DFT results

a-HfO2 with a surface OH coverage of 6.7 per nm², tetrakis(dimethylamido)hafnium adsorbed on a full inhibitor layer of butyltrihydroxysilane (bound by Si(nBu)(OH)3 + OH* → SiC4H11O3* + H2O; 4.2 per nm²), 1.19 nm² periodic slab model / transition-state theory on r2SCAN+rVV10 (remark: not checked against measurements; one patch of a glass that a learned potential made; the reference layer relaxed to a lower form; with estimated vibrations) / activation energy for molecular desorption from the Arrhenius equation at 250 °C 0.64 eV / log10 of the pre-exponential for desorption of the adsorbed molecule without reaction, in s⁻¹, at 250 °C 19.1 / log10 of the rate coefficient for molecular desorption in s⁻¹ at 150 °C 11.5 / log10 of the rate coefficient for molecular desorption in s⁻¹ at 250 °C 13.0
methylated a-SiO2 slab modeling SiOCH, bearing 2.8 Si-CH3 groups and 1.4 OH groups per nm², bis(hexafluoroacetylacetonato)copper adsorbed on a full inhibitor layer of (dimethylamino)trimethylsilane (bound by SiMe3(NMe2) + H* → SiC3H9* + C2H7N; 0.7 per nm²), 1.45 nm² periodic slab model / transition-state theory on HSE06-D3(BJ)//r2SCAN+rVV10 (remark: not checked against measurements; crowded by its periodic images; one patch of a glass that a learned potential made; the slab may have a lower form; with estimated vibrations) / activation energy for molecular desorption from the Arrhenius equation at 250 °C 0.76 eV / log10 of the rate coefficient for molecular desorption in s⁻¹ at 150 °C 9.5 / log10 of the rate coefficient for molecular desorption in s⁻¹ at 250 °C 11.2 / log10 of the rate coefficient for molecular desorption in s⁻¹ at 350 °C 12.4
Ru(0001), with a quarter layer of O in hcp hollows (2×2), bis(ethylcyclopentadienyl)ruthenium adsorbed on a full inhibitor layer of (dimethylamino)trimethylsilane (bound by SiMe3(NMe2) → SiC3H9* + C2H6N*; 1.1 per nm²), 1.76 nm² cell / transition-state theory on rev-vdW-DF2//r2SCAN+rVV10 (remark: not checked against measurements; with estimated vibrations) / activation energy for molecular desorption from the Arrhenius equation at 250 °C 0.72 eV / log10 of the rate coefficient for molecular desorption in s⁻¹ at 150 °C 9.7 / log10 of the rate coefficient for molecular desorption in s⁻¹ at 250 °C 11.3 / log10 of the rate coefficient for molecular desorption in s⁻¹ at 350 °C 12.4
amorphous Si3N4 with surface densities of 4.3 NH2 and 4.3 NH per nm², HfCl4 adsorbed on a full inhibitor layer of phenol (bound by phenol → C6H5O* + H*; 1.7 per nm²), less one molecule per cell,, 1.16 nm² periodic slab model / transition-state theory on ωB97M-V//r2SCAN+rVV10 (remark: not checked against measurements; one patch of a glass that a learned potential made; the slab has a lower form; with estimated vibrations) / activation energy for molecular desorption from the Arrhenius equation at 250 °C 2.15 eV / log10 of the rate coefficient for molecular desorption in s⁻¹ at 150 °C -6.8 / log10 of the rate coefficient for molecular desorption in s⁻¹ at 250 °C -1.9 / log10 of the rate coefficient for molecular desorption in s⁻¹ at 350 °C 1.4
clean tungsten (110) surface, ZrCl4 adsorbed on a full inhibitor layer of aniline (bound by aniline → C6H6N* + ½ H2; 2.7 per nm²), less one molecule per cell,, 1.48 nm² periodic slab model / transition-state theory on rev-vdW-DF2//r2SCAN+rVV10 (remark: not checked against measurements; with estimated vibrations) / activation energy for molecular desorption from the Arrhenius equation at 250 °C 2.57 eV / log10 of the rate coefficient for molecular desorption in s⁻¹ at 150 °C -13.0 / log10 of the rate coefficient for molecular desorption in s⁻¹ at 250 °C -7.1 / log10 of the rate coefficient for molecular desorption in s⁻¹ at 350 °C -3.1
bare TiN(100), MoO2Cl2 adsorbed on a full inhibitor layer of butanoic acid (bound by nPrCOOH → C4H7O2* + ½ H2; 5.6 per nm²), 1.78 nm² cell / transition-state theory on r2SCAN+rVV10 (remark: not checked against measurements; the adsorbed precursor is ionized, so this holds only at about one per cell; with estimated vibrations) / activation energy for molecular desorption from the Arrhenius equation at 400 °C 0.64 eV / log10 of the pre-exponential for desorption of the adsorbed molecule without reaction, in s⁻¹, at 400 °C 16.4 / log10 of the rate coefficient for molecular desorption in s⁻¹ at 250 °C 10.2 / log10 of the rate coefficient for molecular desorption in s⁻¹ at 400 °C 11.6 / log10 of the rate coefficient for molecular desorption in s⁻¹ at 550 °C 12.5